Computed values

Within RPBE on r²SCAN+rVV10 geometries, one Ga atom on free-standing monolayer 1H-WSe2 with two Se vacancies, one in each face and as close as they can be (remark: the same calculation in r2SCAN+rVV10 missed its lab check) is found to have an energy of the lowest-energy site referenced to the adatom on the pristine sheet of -1.04 eV and an energy relative to an adatom on the pristine sheet at the transition state for passing through of 1.64 eV.
Cs adatom on a free-standing 1T-PtS₂ monolayer containing a single top-layer S vacancy was studied in RPBE on r²SCAN+rVV10 geometries (remark: the same calculation in r2SCAN+rVV10 missed its lab check), where its energy of the lowest-energy site referenced to the adatom on the pristine sheet equals -0.77 eV and its energy relative to an adatom on the pristine sheet at the transition state for passing through equals 5.32 eV.
Within HSE06+rVV10 on r²SCAN+rVV10 geometries, one Sr atom on suspended single-layer 1T-SnS₂ with a closest-spaced pair of V_S, one per face (remark: the same calculation in r2SCAN+rVV10 missed its lab check; a lower state that displaces an atom of the sheet isn't counted) is found to have an energy of the lowest-energy site referenced to the adatom on the pristine sheet of -0.83 eV.
Within rev-vdW-DF2 on r²SCAN+rVV10 geometries, a single selenium atom on a suspended single-layer 1H-WS₂ membrane with one sulfur atom missing from its upper side (remark: r2SCAN+rVV10 missed the one such barrier measured; bonds of the sheet break open; the guest pulls one of the sheet's atoms from its place; partly strain, at r2SCAN+rVV10's lattice constant) is found to have a transition-state energy for passing through, relative to an adatom on the pristine sheet of 4.26 eV.
Sb adatom on a free-standing 1T-ZrS₂ monolayer containing a single top-layer S vacancy was studied in HSE06+rVV10 on r²SCAN+rVV10 geometries (remark: the same calculation in r2SCAN+rVV10 missed its lab check; may not be converged), where its energy relative to an adatom on the pristine sheet at the transition state for passing through equals 1.01 eV.
Within r²SCAN+rVV10, an isolated Cl atom on a freestanding graphene monolayer with a single C vacancy defect (remark: barely checked against measurements) is found to have a deepest-site energy referenced to an adatom on the defect-free sheet of -2.04 eV.
Within HSE06+rVV10 on r²SCAN+rVV10 geometries, one In atom on free-standing graphene with a single C vacancy, at 6% biaxial tension (remark: the same calculation in r2SCAN+rVV10 missed its lab check) is found to have an energy of the lowest-energy site referenced to the adatom on the pristine sheet of -2.81 eV and an energy relative to an adatom on the pristine sheet at the transition state for passing through of -2.58 eV.
an isolated Br atom on a freestanding graphene monolayer with a single C vacancy defect was studied in rev-vdW-DF2 on r²SCAN+rVV10 geometries (remark: barely checked against measurements), where its deepest-site energy referenced to an adatom on the defect-free sheet equals -1.82 eV.